DFT results

gallium(II) oxide, (110) film, about 9 Å thick, with Al for the outermost Ga
functional: HSE03
remark: doubtful: this k-mesh is coarse for a metal
WF: 4.77 eV

Sc5PtPd2 (Fmmm), neutral Pd vacancy, 32-atom cell
functional: r2SCAN
DOS near EF (about ±0.4 eV): 1.063 states/eV per atom